In4AuNi6Pd [#25] was studied in PBE, where its volume per atom equals 17.0 Å³ per atom.